First-principles data

Q: What does DFT-r2SCAN give for antimony on the hafnium site (SbHf) in ordered Hf₀.₅Zr₀.₅O₂ (Pc, no. 7) (total spin moment of 1 μB in the -2 charge state and 0 μB in the -3 charge state, with a metastable structure in the -2 charge state) (remark: one charge is never the lowest (negative U); the same atoms are lower as another defect; such energies were too low in their lab check)?
A: The vertical photoionization energy for electron emission from charge state -3 is 1.68 eV.

Task: estimate the DD-r2SCAN result for interstitial hydrogen (Hᵢ) in rutile titanium dioxide (P4₂/mnm, no. 136) (net spin moment: 0 μB for charge +1, 1 μB for charge 0) (remark: depends on the cell's size; such values missed their lab check).
Answer: vertical photoionization energy for electron emission from charge state 0 1.16 eV

Task: estimate the HISS result for iron on the lanthanum site (FeLa) in hexagonal lanthanum oxide (P3̄m1, no. 164) (total spin moment of 6 μB in the +3 charge state and 7 μB in the +2 charge state, with a metastable structure in the +3 charge state) (remark: the same atoms are lower as another defect; may be a broken-symmetry spin state; the host also self-traps holes; such values missed their lab check).
Answer: Franck-Condon photoionization energy for hole release from charge +3 2.20 eV

Q: What does DFT-r2SCAN give for the oxygen vacancy adjacent to sulfur on the oxygen site (VO–SO) in beta-gallium oxide (C2/m, no. 12) (3-fold Ga-coordinated O site (mean distance 1.91 Å) and 3-fold Ga-coordinated O site (mean distance 1.91 Å), total magnetic moment 1 μB for q = +1 and 0 μB for q = 0, metastable configuration for q = 0) (remark: one charge is never the lowest (negative U); such energies were too low in their lab check)?
A: The vertical photoionization energy for electron emission from charge state 0 is 2.39 eV.

Q: What does DFT-r2SCAN give for the silicon vacancy adjacent to zirconium on the silicon site (VSi–ZrSi) in α-quartz silica (total spin moment of 0 μB in the -2 charge state and 1 μB in the -3 charge state, with a metastable structure in the -2 charge state) (remark: it has rearranged away from the named sites; the same atoms are lower as another defect; a lower electronic state was found; one charge is never the lowest (negative U); an unsure charge correction; such energies were too low in their lab check)?
A: The vertical photoionization energy for electron emission from charge state -3 is 4.59 eV and the vertical luminescence energy for valence-band hole capture, initial defect charge -3 is 2.02 eV.

Task: estimate the DD-r2SCAN result for Ca on In's site in bixbyite In2O3 (Ia-3) (on the In site with 6 O neighbours at a mean 2.18 Å, net spin 2 μB at charge +1 and 1 μB at charge 0) (remark: the same atoms are lower as another defect; the host also self-traps holes; such values missed their lab check).
Answer: Franck-Condon photoionization energy for hole release from charge +1 2.23 eV

Q: What does HISS give for tin on the zirconium site (SnZr) in m-zirconia (net spin moment: 1 μB for charge +1, 0 μB for charge 0) (remark: the host also self-traps holes; such values missed their lab check)?
A: The Franck-Condon photoionization energy for hole release from charge +1 is 2.20 eV.

Task: estimate the DD-r2SCAN result for an aluminum interstitial (Alᵢ) in aluminum nitride (total spin moment of 1 μB in the 0 charge state and 0 μB in the -1 charge state, with a metastable structure in the 0 charge state) (remark: such values missed their lab check).
Answer: vertical photoionization energy for electron emission from charge state -1 2.09 eV, vertical luminescence energy for valence-band hole capture, initial defect charge -1 4.56 eV and Franck-Condon photoionization energy for hole release from charge 0 6.60 eV